Simulation summary

| compound | space group | case | functional | remark | result |
|---|---|---|---|---|---|
| OH-terminated α-cristobalite SiO2(101) bearing 4.9 single Si–OH groups per square nanometer | - | C atom (in a molecule with no bond to the surface; bonded to 3 H and C) of intact adsorbed HNEtMe, at a coverage of 0.61/nm² | PBEsol ΔSCF on r²SCAN+rVV10 geometries | not checked against measurements; at best metastable, as a reacted form is lower | core-level C 1s binding-energy shift (relative to C bonded to 3 H and C in gaseous HNEtMe) -0.30 eV |
| Ge(100)-(2×1), with one H on each dimer atom | - | C atom (in C6H18N3Zr; bonded to 3 H and N; one of 6 alike) of the adsorbed product of the step Ge-H* + Zr(NMe2)4 → Ge-Zr(NMe2)3* + HNMe2, coverage 0.78 per nm² | HSE06 ΔSCF on r²SCAN+rVV10 geometries | not checked against measurements; the product may have lower forms | ΔEB(C 1s) referenced to the mean of 8 C atoms bonded to 3 H and N in gas-phase TDMAZ 0.02 eV |
| (111) face of TiN with NH filling all positions of the missing next nitrogen layer | - | C atom (in C9H21O3Ti; bonded to H, O and 2 C; one of 3 alike) of the adsorbed product of the step N-H* + Ti(OiPr)4 → N-Ti(OiPr)3* + iPrOH, at a coverage of 1.08/nm² | RPBE ΔSCF on r²SCAN+rVV10 geometries | not checked against measurements; an idealized termination; the product may have lower forms; the hole is probably overscreened in this small cell | core-level C 1s binding-energy shift (relative to C bonded to H, O and 2 C in gaseous Ti(OiPr)4, after adding the adsorbate-free surface's work function) -1.54 eV |
| hydroxylated m-HfO2(001) at a bridging OH coverage of 7.6 nm⁻² | - | C atom (bonded to 3 H and N; one of 8 alike) of intact adsorbed Hf(NMe2)4, at a coverage of 0.95/nm² | r²SCAN ΔSCF on r²SCAN+rVV10 geometries | not checked against measurements; at best metastable, as a reacted form is lower | C 1s core-level shift (CLS) vs. C bonded to 3 H and N in gas-phase TDMAH, averaged over 8 such atoms -0.55 eV; initial-state component of the C 1s core-level shift (CLS) with respect to C bonded to 3 H and N in the free Hf(NMe2)4 molecule, averaged over the 8 such atoms 0.45 eV; final-state part of the C 1s binding-energy shift vs. the mean of 8 C atoms bonded to 3 H and N in gas-phase Hf(NMe2)4 -1.00 eV |
| pristine Ta(110) | - | C atom (bonded to 3 H and N; one of 4 alike) of intact adsorbed SiMe2(NMe2)2, at a coverage of 0.81/nm² | RPBE ΔSCF on r²SCAN+rVV10 geometries | not checked against measurements; at best metastable, as a reacted form is lower | C 1s CLS (reference: C bonded to 3 H and N in gaseous BDMADMS, adsorbate-free surface WF added) -0.30 eV |
| bare AlN (10-10) substrate | - | C atom (bonded to F and 2 C, and to Al of the surface) of intact adsorbed hexafluorobutadiene, at a coverage of 1.08/nm² | PBEsol ΔSCF on r²SCAN+rVV10 geometries | not checked against measurements; at best metastable, as a reacted form is lower | core-level shift of C 1s relative to C bonded to 2 C and F in gaseous C4F6 -2.65 eV |
| bare m-ZrO2(-111) surface | - | C atom (in C12H29N3Ta; bonded to 3 H and C; C-C 1.52 Å; one of 6 alike) of reacted Ta(NtBu)(NEt2)3 (split into C12H29N3Ta (on O and Zr) and C4H10N (on Zr)), at a coverage of 0.56/nm² | r²SCAN ΔSCF on r²SCAN+rVV10 geometries | not checked against measurements; other products may be lower | core-level C 1s binding-energy shift (relative to C bonded to 3 H and C in gaseous Ta(NtBu)(NEt2)3, a mean over 9 such atoms) 0.47 eV; initial-state part of the C 1s shift (relative to C bonded to 3 H and C in gaseous Ta(NtBu)(NEt2)3, a mean over 9 such atoms) 1.29 eV; final-state (screening) part of the C 1s shift (relative to C bonded to 3 H and C in gaseous Ta(NtBu)(NEt2)3, a mean over 9 such atoms) -0.82 eV |
| hydroxylated α-Al2O3(0001), with 15.3 bridging OH per nm² | - | C atom (in C4H10AlO2; bonded to 3 H and O) of the adsorbed product of the step O-AlMe(OiPr)* + H2O2 → O-Al(OMe)(OiPr)* + H2O (earlier: AlMe2(OiPr) monomer binds at O-H and loses Me as CH4), coverage 0.73 per nm² | PBEsol ΔSCF on r²SCAN+rVV10 geometries | not checked against measurements; the product may have lower forms | C 1s binding energy shift relative to C bonded to 3 H and Al in gas-phase AlMe2(OiPr) 0.50 eV |
| pristine Al(111) | - | C atom (bonded to 2 H, O and C; one of 4 alike) of intact adsorbed Si(OEt)4, at a coverage of 0.91/nm² | r²SCAN ΔSCF on r²SCAN+rVV10 geometries | not checked against measurements; the hole is probably overscreened in this small cell | core-level C 1s binding-energy shift (relative to C bonded to 2 H, O and C in gaseous Si(OEt)4, after adding the adsorbate-free surface's work function) -0.33 eV; final-state (screening) part of the C 1s shift (relative to C bonded to 2 H, O and C in gaseous Si(OEt)4, after adding the adsorbate-free surface's work function) -1.71 eV |
| Mo(110), with half a layer of O in threefold hollows (2×1) | - | C atom (bonded to 3 H and C; one of 3 alike) of intact adsorbed tBuCOOH, coverage 0.89 per nm² | RPBE ΔSCF on r²SCAN+rVV10 geometries | not checked against measurements; the hole is probably overscreened in this small cell; a charge-transfer final state, so the main line may lie higher | core-level C 1s binding-energy shift (relative to C bonded to 3 H and C in gaseous tBuCOOH, a mean over 3 such atoms, after adding the adsorbate-free surface's work function) -0.03 eV |
| nitrided SiO2/4H-SiC (polar faces) | - | C atom (bonded to 4 Si at 1.88 to 1.91 Å; 2.8 Å from the defect's centre; 1.3 Å into the 4H-SiC from the interface at the Si face (0001) of 4H-SiC) at interstitial H (charge 0; spin moment 1 μB; 1.5 Å into the amorphous SiO2 from the interface at the Si face (0001) of 4H-SiC) in a stack | r²SCAN ΔSCF on HSE06 geometries | atoms' shifts narrowly missed their lab check; one small model of the interface; the mean of any spin-split line; includes a wider rearrangement of the stack; atoms move off their sites | C 1s core-level shift (CLS) referenced to the average binding energy inside the 4H-SiC with the defect absent 0.15 eV |
| bare GaN (10-10) substrate | - | C atom (bonded to 3 H and Si; one of 3 alike) of intact adsorbed SiMe3(NMe2), at a coverage of 1.01/nm² | HSE06 ΔSCF on r²SCAN+rVV10 geometries | not checked against measurements; at best metastable, as a reacted form is lower | shift in carbon 1s binding energy from its value for C bonded to 3 H and one Si in N,N-dimethyltrimethylsilylamine vapour -0.33 eV |
| hydroxylated (0001) slab of wurtzite ZnO (bridging OH: 5.6 nm⁻²) | - | C atom (in C4H9O; bonded to 3 H and C; one of 3 alike) of the adsorbed product of the step OH* + tBuOH → OtBu* + H2O, at a coverage of 0.92/nm² | PBEsol ΔSCF on r²SCAN+rVV10 geometries | not checked against measurements; the slab has an unscreened polarization field; the product may have lower forms | core-level C 1s binding-energy shift (relative to C bonded to 3 H and C in gaseous tBuOH) -2.13 eV |
| bare NiSi(010), in the setting Pnma, whose b is the shortest axis | - | C atom (bonded to 3 F and C; one of 2 alike) of intact adsorbed hexafluoroacetylacetone (enol), coverage 0.89 per nm² | r²SCAN ΔSCF on r²SCAN+rVV10 geometries | not checked against measurements; the thin slab distorts; the surface is metastable, as it has a lower form | core-level C 1s binding-energy shift (relative to C bonded to 3 F and C in gaseous Hhfac, a mean over 2 such atoms, after adding the adsorbate-free surface's work function) -2.34 eV; initial-state part of the C 1s shift (relative to C bonded to 3 F and C in gaseous Hhfac, a mean over 2 such atoms, after adding the adsorbate-free surface's work function) -0.22 eV; final-state (screening) part of the C 1s shift (relative to C bonded to 3 F and C in gaseous Hhfac, a mean over 2 such atoms, after adding the adsorbate-free surface's work function) -2.12 eV |
| a-Si3N4 with 4.3 NH2 sites and 4.3 NH sites per nm² of surface | - | C atom (in a molecule with no bond to the surface; bonded to H, O and 2 C) of intact adsorbed iPrOH, at a coverage of 0.86/nm² | PBEsol ΔSCF on r²SCAN+rVV10 geometries | not checked against measurements; one small patch, and a learned potential made the glass; the surface is metastable, as it has a lower form | shift in C 1s binding energy relative to the C with H, O and 2 C neighbours in gaseous iPrOH -1.52 eV |
| bare Pd(111) | - | C atom (in CH3; bonded to 3 H, and to Pd of the surface; one of 2 alike) of reacted GaMe3 (split into CH3Ga (on Pd) and 2 × CH3 (on Pd)), coverage 0.95 per nm² | r²SCAN ΔSCF on r²SCAN+rVV10 geometries | not checked against measurements; other products may be lower | ΔBE(C 1s) vs. C bonded to 3 H and Ga in GaMe3(g) (adsorbate-free surface work function added) -1.44 eV; initial-state part of the C 1s shift (relative to C bonded to 3 H and Ga in gaseous GaMe3, after adding the adsorbate-free surface's work function) 1.71 eV; final-state (screening) part of the C 1s shift (relative to C bonded to 3 H and Ga in gaseous GaMe3, after adding the adsorbate-free surface's work function) -3.15 eV |
| pristine C54 TiSi2(001) | - | C atom (bonded to O and Mo; one of 3 alike) of intact adsorbed Mo(CO)6, at a coverage of 0.64/nm² | RPBE ΔSCF on r²SCAN+rVV10 geometries | not checked against measurements; the thin slab distorts; the surface is metastable, as it has a lower form; at best metastable, as a reacted form is lower | C 1s core-level shift (work function of the adsorbate-free surface added) with respect to C bound to O and Mo in gaseous molybdenum hexacarbonyl -3.50 eV |
| bare silicon (111) in the adatom and rest-atom (2×2) reconstruction | - | C atom (bonded to 3 H and O) of intact adsorbed MeOH, at a coverage of 0.65/nm² | HSE06 ΔSCF on r²SCAN+rVV10 geometries | not checked against measurements; the real surface's full reconstruction is left out; less sure, as electrons probably drifted into a level that the hole pulls down | C 1s binding energy shift relative to C bonded to 3 H and O in gas-phase methanol 0.10 eV |
| bare Cu(111) | - | C atom (bonded to H, O and 2 C) of intact adsorbed AlMe2(OiPr), coverage 0.67 per nm² | RPBE ΔSCF on r²SCAN+rVV10 geometries | not checked against measurements | core-level C 1s binding-energy shift (relative to C bonded to H, O and 2 C in gaseous AlMe2(OiPr), after adding the adsorbate-free surface's work function) -1.06 eV |
| pristine W(110) | - | C atom (bonded to 3 H and C; one of 4 alike) of intact adsorbed Hf(NEtMe)4, at a coverage of 0.67/nm² | PBEsol ΔSCF on r²SCAN+rVV10 geometries | not checked against measurements; the hole is probably overscreened in this small cell; a charge-transfer final state, so the main line may lie higher | core-level C 1s binding-energy shift (relative to C bonded to 3 H and C in gaseous Hf(NEtMe)4, after adding the adsorbate-free surface's work function) 0.15 eV |
| zinc-blende GaAs | - | pair made of a C-on-As substitution and an As-on-Ga antisite (CAs–AsGa), charge -1, atom: C with 1 As at 2.05 Å and 3 Ga at 2.05 to 2.08 Å, part of the defect | r²SCAN ΔSCF | such values missed their lab check; one k-point can split like atoms by about 0.3 eV | C 1s core-level shift with respect to C_As in the -1 charge state -0.03 eV; initial-state contribution to the C 1s core-level shift relative to substitutional C on the As site in charge state -1 0.10 eV; final-state contribution to the C 1s core-level shift relative to C on the As site in charge state -1 -0.13 eV |
| bare anatase TiO2(101) | - | C atom (bonded to 3 H and O) of intact adsorbed SiMe3(OMe), coverage 0.86 per nm² | PBEsol ΔSCF on r²SCAN+rVV10 geometries | not checked against measurements | ΔEb C 1s relative to C bonded to 3 H and O in (CH3)3SiOCH3 vapor -0.23 eV |
| a-Ta2O5 (4.7 OH/nm²) | - | C atom (in C4H13N2OTi; bonded to 3 H and N; C-N 1.44 Å; one of 2 alike) of the adsorbed product of the step O-Ti(NMe2)3* + H2O → O-Ti(NMe2)2(OH)* + HNMe2 (earlier: Ti(NMe2)4 binds at O-H and loses NMe2 as HNMe2), at a coverage of 0.79/nm² | r²SCAN ΔSCF on r²SCAN+rVV10 geometries | not checked against measurements; one small patch, and a learned potential made the glass; the surface is metastable, as it has a lower form; the product may have lower forms | C 1s BE shift, ref. C bonded to 3 H and N in gaseous Ti(NMe2)4, averaged over 8 such atoms -0.26 eV; initial-state part of the C 1s shift (relative to C bonded to 3 H and N in gaseous Ti(NMe2)4, a mean over 8 such atoms) 0.51 eV; final-state (screening) part of the C 1s shift (relative to C bonded to 3 H and N in gaseous Ti(NMe2)4, a mean over 8 such atoms) -0.77 eV |
| In2O3(111) (bixbyite, hydroxylated, bridging OH: 3.4 nm⁻²) | - | C atom (in C5H7O2; bonded to O and 2 C; one of 2 alike) of reacted acetylacetone (enol) (split into C5H7O2 (on In) and H (on O)), at a coverage of 0.56/nm² | PBEsol ΔSCF on r²SCAN+rVV10 geometries | not checked against measurements; other products may be lower; less sure, as electrons probably drifted into a level that the hole pulls down | C 1s XPS chemical shift vs. C bonded to O and 2 C in gaseous acetylacetone, C–O 1.25 Å, C–C 1.43–1.50 Å -1.57 eV |
| a-InGaZnO4 (6.9 OH/nm²) | - | C atom (in C2H7NSi; bonded to 3 H and N; one of 2 alike) of the adsorbed product of the step O-H* + O-SiH(NMe2)2* → (O)2SiH(NMe2)* + HNMe2 (earlier: SiH(NMe2)3 binds at O-H and loses NMe2 as HNMe2), at a coverage of 0.86/nm² | PBEsol ΔSCF on r²SCAN+rVV10 geometries | not checked against measurements; one small patch, and a learned potential made the glass; the surface is metastable, as it has a lower form; the product may have lower forms | C 1s BE shift relative to C coordinated to 3 H and one N in tris(dimethylamino)silane (TDMAS) vapor -0.74 eV |
| BN | F-43m | C on B's site next to C on B's site, charge 0, atom: C with 3 N at 1.47 Å and 1 C at 1.53 Å, part of the defect | r²SCAN ΔSCF | such values missed their lab check | C 1s core-level shift with respect to C_N in the -1 charge state 7.71 eV; initial-state contribution to the C 1s core-level shift relative to substitutional C on the N site in charge state -1 8.13 eV; final-state contribution to the C 1s core-level shift relative to C on the N site in charge state -1 -0.42 eV |
| bare CoSi2(111), ending in a Si-Co-Si trilayer | - | C atom (bonded to H and 2 C; one of 5 alike) of intact adsorbed aniline, coverage 0.91 per nm² | r²SCAN ΔSCF on r²SCAN+rVV10 geometries | not checked against measurements | core-level C 1s binding-energy shift (relative to C bonded to H and 2 C in gaseous aniline, a mean over 5 such atoms, after adding the adsorbate-free surface's work function) -0.16 eV; initial-state part of the C 1s shift (relative to C bonded to H and 2 C in gaseous aniline, a mean over 5 such atoms, after adding the adsorbate-free surface's work function) 1.82 eV; final-state (screening) part of the C 1s shift (relative to C bonded to H and 2 C in gaseous aniline, a mean over 5 such atoms, after adding the adsorbate-free surface's work function) -1.98 eV |
| bare rutile SnO2(110) | - | C atom (in C9H17HfN2; bonded to 3 H and N; C-N 1.45 Å; one of 3 alike) of reacted HfCp(NMe2)3 (split into C9H17HfN2 (on O) and C2H6N (on Sn)), coverage 0.78 per nm² | r²SCAN ΔSCF on r²SCAN+rVV10 geometries | not checked against measurements; other products may be lower | XPS C 1s chemical shift referenced to C bonded to 3 H and one N in gaseous tris(dimethylamido)cyclopentadienylhafnium 0.90 eV; initial-state term of the carbon 1s core-level shift (CLS), taking carbon bonded to 3 H and N in an isolated (C₅H₅)Hf[N(CH₃)₂]₃ molecule as zero 1.75 eV; final-state component of the C 1s CLS vs C bonded to 3 H and N in HfCp(NMe2)3(g) -0.85 eV |
| bare RuAl (110) substrate | - | C atom (in C10H9Co2O4; bonded to O and Co, and to 2 Ru and Al of the surface) of reacted dicobalt hexacarbonyl tert-butylacetylene (split into C10H9Co2O4 (on Al and Ru), 2 × CO (on Ru) and H (on Ru)), at a coverage of 1.00/nm² | r²SCAN ΔSCF on r²SCAN+rVV10 geometries | not checked against measurements; other products may be lower | core-level C 1s binding-energy shift (relative to C bonded to O and Co in gaseous CCTBA, a mean over 6 such atoms, after adding the adsorbate-free surface's work function) -3.10 eV; initial-state part of the C 1s shift (relative to C bonded to O and Co in gaseous CCTBA, a mean over 6 such atoms, after adding the adsorbate-free surface's work function) -0.09 eV; final-state (screening) part of the C 1s shift (relative to C bonded to O and Co in gaseous CCTBA, a mean over 6 such atoms, after adding the adsorbate-free surface's work function) -3.01 eV |
| pristine Co(0001) | - | C atom (bonded to 2 H and 2 C; one of 2 alike) of intact adsorbed tricarbonyl(1,3-cyclohexadiene)ruthenium, at a coverage of 1.19/nm² | r²SCAN ΔSCF on r²SCAN+rVV10 geometries | not checked against measurements; the hole is probably overscreened in this small cell; a charge-transfer final state, so the main line may lie higher | core-level C 1s binding-energy shift (relative to C bonded to 2 H and 2 C in gaseous Ru(chd)(CO)3, after adding the adsorbate-free surface's work function) -0.80 eV; final-state (screening) part of the C 1s shift (relative to C bonded to 2 H and 2 C in gaseous Ru(chd)(CO)3, after adding the adsorbate-free surface's work function) -1.54 eV |